Calculated properties

Q: What does r2SCAN+rVV10 give for Ba4As2S in #122?
A: The average on-site IFC (Ba) is 60 N/m, the average on-site IFC (As) is 68 N/m and the average on-site IFC (S) is 46 N/m.

Q: What does DFT-r2SCAN give for K2NaAlO3 in #67?
A: The average on-site IFC (K) is 57 N/m, the average on-site IFC (Na) is 68 N/m, the average on-site IFC (Al) is 435 N/m and the average on-site IFC (O) is 191 N/m.

Task: estimate the DFT-r2SCAN result for MgGaF6 in Fm-3m.
Answer: average on-site IFC (Mg) 145 N/m, average on-site IFC (Ga) 237 N/m and average on-site IFC (F) 112 N/m

Task: estimate the DFT-r2SCAN result for CaRh2Ge2 in #139.
Answer: average on-site IFC (Ca) 62 N/m, average on-site IFC (Rh) 201 N/m and average on-site IFC (Ge) 176 N/m

Task: estimate the DFT-r2SCAN result for Ti2Ni2Sn in #136.
Answer: average on-site IFC (Ti) 123 N/m, average on-site IFC (Ni) 130 N/m and average on-site IFC (Sn) 147 N/m

Q: What does DFT-r2SCAN give for Sc3GeN in #127?
A: The average on-site IFC (Sc) is 144 N/m, the average on-site IFC (Ge) is 96 N/m and the average on-site IFC (N) is 176 N/m.

Q: What does r2SCAN+U give for MnGa2O4 in #82?
A: The average on-site IFC (Mn) is 157 N/m, the average on-site IFC (Ga) is 376 N/m and the average on-site IFC (O) is 243 N/m.

Q: What does r2SCAN+rVV10 give for BaAgAuSnSe4 in #5?
A: The average on-site IFC (Ag) is 63 N/m, the average on-site IFC (Ba) is 46 N/m, the average on-site IFC (Au) is 99 N/m, the average on-site IFC (Sn) is 193 N/m and the average on-site IFC (Se) is 107 N/m.

Task: estimate the DFT-r2SCAN result for CuPt-ordered InGaP2 in #160.
Answer: average on-site IFC (In) 164 N/m, average on-site IFC (Ga) 142 N/m and average on-site IFC (P) 180 N/m

Task: estimate the DFT-r2SCAN result for Ca2LuNbO6 in P21/c.
Answer: average on-site IFC (Ca) 119 N/m, average on-site IFC (Lu) 264 N/m, average on-site IFC (Nb) 446 N/m and average on-site IFC (O) 181 N/m

Task: estimate the DFT-r2SCAN result for RhSi2O(PO4)3 in #150.
Answer: average on-site IFC (Rh) 538 N/m, average on-site IFC (Si) 776 N/m, average on-site IFC (P) 1021 N/m and average on-site IFC (O) 414 N/m

Q: What does DFT-r2SCAN give for La2(HPO3)3·2H2O in #2?
A: The average on-site IFC (La) is 192 N/m, the average on-site IFC (H) is 223 N/m, the average on-site IFC (P) is 970 N/m and the average on-site IFC (O) is 367 N/m.

Task: estimate the DFT-r2SCAN result for Li3Sc3ZrSe8 in #166.
Answer: average on-site IFC (Li) 16 N/m, average on-site IFC (Sc) 115 N/m, average on-site IFC (Zr) 143 N/m and average on-site IFC (Se) 100 N/m

Task: estimate the r2SCAN+rVV10 result for InAlSb2 in #115.
Answer: average on-site IFC (In) 120 N/m, average on-site IFC (Al) 124 N/m and average on-site IFC (Sb) 139 N/m

Q: What does DFT-r2SCAN give for GaTaO4 in #65?
A: The average on-site IFC (Ga) is 237 N/m, the average on-site IFC (Ta) is 487 N/m and the average on-site IFC (O) is 239 N/m.

Task: estimate the r2SCAN+U result for Zn2MnTeO6 in #15.
Answer: average on-site IFC (Zn) 174 N/m, average on-site IFC (Mn) 149 N/m, average on-site IFC (Te) 714 N/m and average on-site IFC (O) 227 N/m